Computed values

Crystal  System  Theory  Remark  Result
SiMe3(NHSiMe3) adsorbed on bare MgO(100)  coverage 0.71 per nm², intact  ωB97M-V//r²SCAN+rVV10  not checked against measurements  E$_{slab}$+ads − E$_{slab}$ − E$_{ads}$,free -0.78 eV
alpha-aluminum(III) oxide  substitutional chlorine on the oxygen site (Cl$_{\mathrm{O}}$), charge +1, atom: Al with 5 O at 1.77 to 2.05 Å and 1 Cl at 2.26 Å, 2.3 Å from the defect  DFT (r2SCAN)  -  ground-state Bader charge of Al 2.50 e; shift in the QTAIM atomic charge of Al from its value in the defect-free crystal -0.01 e
cyclo[C(CHCH2)CCHCHCH] adsorbed on Ru(10-15)  -  rev-vdW-DF2  -  d(C_ads–Ru_surf), shortest 2.02 Å; longest C-C bond length in the adsorbate 1.47 Å
one Au atom on a free-standing 1H-MoTe$_{2}$ sheet with an isolated Mo vacancy  -  rev-vdW-DF2 on r²SCAN+rVV10 geometries  not checked against measurements; a trap on the path costs more to leave; leaving the opening costs more  permeation barrier across the sheet, referenced to the landing site 0.56 eV
clean NiAl(110) surface  surface Al atom (bonded to 6 Ni and 2 Al, and to N of the adsorbate; 0.3 Å above the adsorbate-free surface's top heavy atom) beside intact adsorbed HNEt2, coverage 1.08 per nm²  RPBE ΔSCF on r²SCAN+rVV10 geometries  its lab check passed, but had no case like this; its calibration, in a metal, may not carry over  Fermi-referenced Al 2p3/2 XPS binding energy calibrated to a single measured peak 72.78 eV
gas-phase ion-pair formation e⁻ + Mo(CO)2(PMe3) → Mo(CO)2⁻ + PMe3⁺ + e⁻  -  r²SCAN-D4//ωB97X-D3(BJ)  not checked against measurements  reaction threshold energy from thermochemistry at 0 K 8.63 eV
gaseous PdF3⁺  singlet, cation of: palladium trifluoride  ωB97X-D3(BJ)  a ground state's spin is unsure  Pd–F interatomic distance (central atom to ligand) 1.784 Å; angle subtended at Pd by two F atoms 102 degrees
SnO2 (P42/mnm) with Sb on 6.25% of the Sn sites (1.7×10²¹ cm⁻³)  periodic array of neutral dopants, at the undoped r2SCAN lattice, no spin-orbit coupling  TASK on r²SCAN geometries  not checked against measurements  E$_{F}$ − E$_{C}$ 1.445 eV
bare molybdenum(110)  reaction Ru(EtCp)2 → C14H17Ru* + H* (by C-H scission; Ru(EtCp)2 = bis(ethylcyclopentadienyl)ruthenium) at a full inhibitor layer of pyridine (bound by pyridine → C5H4N* + ½ H2; 4.6 per nm²), 1.54 nm² cell, gas at 10 Pa  transition-state theory on optB88-vdW//r²SCAN+rVV10  not checked against measurements; assumes that the H is carried off; the inhibitors move aside, over an unknown barrier; with estimated vibrations  log10 of the net rate per site in s⁻¹ at 150 °C, ignoring competing reactions -12.1; log10 of the net rate per site in s⁻¹ at 250 °C, ignoring competing reactions -10.1; log10 of the net rate per site in s⁻¹ at 350 °C, ignoring competing reactions -8.6
gas-phase silyl group transfer between AlF$_{3}$ and SiHCl$_{3}$ producing Al(SiCl$_{3}$)F$_{2}$ and HF  -  ωB97M-V//ωB97X-D3(BJ)  not checked against measurements; the saddle lies below the separated products  enthalpy of activation at 298 K (singlet pathway, from separated reactants) 167.8 kJ/mol
the gas-phase reaction SbMe2(tBu) → SbMe2 + tBu  -  a collision-limit estimate on ωB97M(2)//PBE0-D3(BJ)  not checked against measurements  maximum possible log10 k∞ at 200 °C, k∞ in s⁻¹ -4.7; maximum possible log10 k∞ at 300 °C, k∞ in s⁻¹ -0.5; maximum possible log10 k∞ at 400 °C, k∞ in s⁻¹ 2.5
clean strained-Si (001) surface (2×1, −3.0% in-plane strain)  reaction Si2H6(g) → SiH3* + SiH3* (dissociative adsorption; the two halves go to facing atoms of two dimer rows) at whichever two nearby dimer atoms give the lowest path (bare Si and bare Si), 2.22 nm² cell  transition-state theory on r²SCAN+rVV10  this method missed its lab check on barriers; a state with two lone dangling bonds may have a lower, spin-polarized form  lg(r/s⁻¹) per free surface site, gas → TS, 1 Torr, 400 °C 1.8; lg(r/s⁻¹) per free surface site, gas → TS, 1 Torr, 600 °C 1.8; lg(r/s⁻¹) per free surface site, gas → TS, 1 Torr, 800 °C 1.9; lg(r/s⁻¹) per free surface site, gas → TS, 1 Torr, 1000 °C 2.0; log k (base 10, s⁻¹) referenced to the adsorbed state, T = 400 °C 8.1; log k (base 10, s⁻¹) referenced to the adsorbed state, T = 600 °C 9.1
a-SiO$_{2}$ (4.1 OH/nm²)  reaction O-H* + TiCl4 → O-TiCl3* + HCl at a full inhibitor layer of bis(dimethylamino)dimethylsilane (bound by SiMe2(NMe2)2 + H* → SiC4H12N* + C2H7N; 2.1 per nm²), less one molecule per cell,, 1.45 nm² cell  rev-vdW-DF2//r²SCAN+rVV10  not checked against measurements; a higher saddle may lie on the way; an unconfirmed saddle; one patch of a glass that a learned potential made; the reference layer relaxed to a lower form; the slab has a lower form  transition-state energy referenced to the reactants at infinite separation 0.20 eV; energy barrier with respect to the adsorbed state 0.47 eV
Mn6 cluster adsorbed on the clean (-111) surface of monoclinic HfO$_{2}$  lowest form found, unreacted with the surface  DFT (PBEsol)  the same calculation in r2SCAN+rVV10 missed its lab check; rests on an intact structure that is metastable against reacting with the surface; the program warned about an electronic state; a cluster changed between flat and heaped in this method; the flat form isn't level  energy gain per atom on clustering of isolated adatoms (positive if clustering is favourable) 1.23 eV; reaction energy for cluster(N) → cluster(N−1) + isolated adatom, all adsorbed 1.86 eV
underdense amorphous InGaZnO$_{4}$ of density 4.75 g/cm³  Zn atom (neighbours O at 1.89, 1.91 and 1.93 Å; nearest metal In at 3.22 Å; 3.29 Å from the defect) at interstitial H (charge +1; as a hydroxyl; nearest metals Zn at 2.4 Å, Ga at 2.5 Å, Zn at 2.7 Å, Zn at 3.3 Å and Zn at 3.3 Å)  DFT (r2SCAN)  such values missed their lab check; a learned potential made the glass; includes a lasting rearrangement of the glass  ⁶⁷Zn C_Q 49.8 MHz; asymmetry η$_{Q}$ of the quadrupole coupling tensor 0.18
elementary step CHNH* → HCN* + H* at the N/Ti-terminated (100) surface of TiN  -  optB88-vdW//rev-vdW-DF2  not checked against measurements  reaction energy with each species adsorbed separately 0.88 eV